DFT results

hybrid DFT (HSE06) gives a defect pair of a Be-on-B substitution and a H interstitial (Be_B–H_i) in cubic boron nitride (charge -1, spin 1/2, about C3v symmetry, nucleus: N with 4 B at 1.55 to 1.57 Å, 3.19 Å from the atom with the most spin, mean of 3 alike) (remark: this charge is never the stable one) a ¹⁴N HFC principal value Aii (lowest in magnitude) of 6.49 MHz, a ¹⁴N principal hyperfine coupling constant (middle by magnitude) of 6.51 MHz, a largest-magnitude principal component of the nitrogen-14 hyperfine interaction of 7.95 MHz and a core polarisation term of the ¹⁴N isotropic HFCC of -0.25 MHz. hybrid DFT (HSE06) predicts that a defect pair of a Zn-on-Al substitution and a Zn-on-Al substitution (Zn_Al–Zn_Al) in 2H-aluminum nitride (charge +1, spin 3/2, about Cs symmetry, nucleus: N with 3 Al at 1.87 to 1.91 Å and 1 Zn at 1.98 Å, 3.26 Å from the atom with the most spin, mean of 2 alike) has a ¹⁴N HFC principal value Aii (lowest in magnitude) of -0.08 MHz, a ¹⁴N principal hyperfine coupling constant (middle by magnitude) of -1.33 MHz, a largest-magnitude principal component of the nitrogen-14 hyperfine interaction of 10.5 MHz and a core polarisation term of the ¹⁴N isotropic HFCC of -4.31 MHz. hybrid DFT (HSE06) gives a defect pair of a Ca-on-Ga substitution and a Mn-on-Ga substitution (Ca_Ga–Mn_Ga) in wurtzite gallium nitride (charge +1, spin 1, about Cs symmetry, nucleus: N with 1 Mn at 1.82 Å and 3 Ga at 2.02 to 2.03 Å, 1.82 Å from the atom with the most spin, mean of 2 alike) a ¹⁴N HFC principal value Aii (lowest in magnitude) of -0.30 MHz, a ¹⁴N principal hyperfine coupling constant (middle by magnitude) of -1.38 MHz, a largest-magnitude principal component of the nitrogen-14 hyperfine interaction of -8.03 MHz and a core polarisation term of the ¹⁴N isotropic HFCC of 1.91 MHz. hybrid DFT (HSE06) predicts that C on N's site next to C on N's site in Si2N2O [Cmc21] (charge 0, spin 1, about C1 symmetry, nucleus: N with 3 Si at 1.72 to 1.73 Å, 2.83 Å from the atom with the most spin) has a ¹⁴N HFC principal value Aii (lowest in magnitude) of 2.92 MHz, a ¹⁴N principal hyperfine coupling constant (middle by magnitude) of 3.01 MHz, a largest-magnitude principal component of the nitrogen-14 hyperfine interaction of 5.39 MHz and a core polarisation term of the ¹⁴N isotropic HFCC of -0.70 MHz. hybrid DFT (HSE06) predicts that N on O's site next to Ti on Hf's site in HfSiO4 [I41/amd] (charge 0, spin 1/2, about Cs symmetry, nucleus: N with 1 Si at 1.73 Å, 1 Ti at 2.06 Å and 1 Hf at 2.31 Å, part of the defect and with the most spin) has a ¹⁴N HFC principal value Aii (lowest in magnitude) of -11.5 MHz, a ¹⁴N principal hyperfine coupling constant (middle by magnitude) of -13.2 MHz, a largest-magnitude principal component of the nitrogen-14 hyperfine interaction of 103 MHz and a core polarisation term of the ¹⁴N isotropic HFCC of -39.4 MHz. hybrid DFT (HSE06) predicts that C on Si's site next to N on C's site in 4H-SiC [P63mc] (4H polytype, charge 0, spin 1/2, on the hexagonal site of C and the quasi-cubic site of Si, about Cs symmetry, nucleus: N with 3 Si at 1.77 Å, part of the defect, 2.76 Å from the atom with the most spin) has a ¹⁴N HFC principal value Aii (lowest in magnitude) of 7.83 MHz, a ¹⁴N principal hyperfine coupling constant (middle by magnitude) of 7.83 MHz, a largest-magnitude principal component of the nitrogen-14 hyperfine interaction of 11.0 MHz and a core polarisation term of the ¹⁴N isotropic HFCC of -0.78 MHz. hybrid DFT (HSE06) gives a defect pair of substitutional N and substitutional S (N_Si–S_Si) in diamond cubic silicon [#227] (charge 0, spin 1/2, about C3v symmetry, nucleus: N with 3 Si at 1.83 Å, part of the defect, 4.48 Å from the atom with the most spin) (remark: the cell is far too small for this state; sensitive to the k-mesh) a ¹⁴N HFC principal value Aii (lowest in magnitude) of 22.2 MHz, a ¹⁴N principal hyperfine coupling constant (middle by magnitude) of 22.2 MHz, a largest-magnitude principal component of the nitrogen-14 hyperfine interaction of 23.2 MHz and a core polarisation term of the ¹⁴N isotropic HFCC of 0.36 MHz. hybrid DFT (HSE06) predicts that a defect pair of a F-on-O substitution and a N-on-O substitution (F_O–N_O) in rutile germanium dioxide (charge +1, spin 1/2, about C2v symmetry, nucleus: N with 3 Ge at 1.89 to 1.97 Å, part of the defect and with the most spin) has a ¹⁴N HFC principal value Aii (lowest in magnitude) of -6.82 MHz, a ¹⁴N principal hyperfine coupling constant (middle by magnitude) of -7.08 MHz, a largest-magnitude principal component of the nitrogen-14 hyperfine interaction of 121 MHz and a core polarisation term of the ¹⁴N isotropic HFCC of -43.7 MHz. hybrid DFT (HSE06) gives a defect pair of a N-on-O substitution and a N-on-O substitution (N_O–N_O) in hexagonal lanthanum oxide (charge +1, spin 1/2, on the O site with 6 La at a mean 2.73 Å and the O site with 4 La at a mean 2.39 Å, about Cs symmetry, nucleus: N with 1 N at 1.36 Å and 3 La at 2.34 to 2.50 Å, part of the defect, 1.36 Å from the atom with the most spin) (remark: this charge is never the stable one) a ¹⁴N HFC principal value Aii (lowest in magnitude) of -8.81 MHz, a ¹⁴N principal hyperfine coupling constant (middle by magnitude) of -10.3 MHz, a largest-magnitude principal component of the nitrogen-14 hyperfine interaction of 46.2 MHz and a core polarisation term of the ¹⁴N isotropic HFCC of -18.5 MHz. hybrid DFT (HSE06) predicts that a defect pair of a Ge-on-Si substitution and a P-on-Si substitution (Ge_Si–P_Si) in β-silicon nitride (charge 0, spin 1/2, about C1 symmetry, nucleus: N with 2 Si at 1.66 to 1.69 Å and 1 Ge at 1.88 Å, 1.88 Å from the atom with the most spin) (remark: this charge is never the stable one) has a ¹⁴N HFC principal value Aii (lowest in magnitude) of 70.7 MHz, a ¹⁴N principal hyperfine coupling constant (middle by magnitude) of 71.1 MHz, a largest-magnitude principal component of the nitrogen-14 hyperfine interaction of 90.4 MHz and a core polarisation term of the ¹⁴N isotropic HFCC of -5.11 MHz.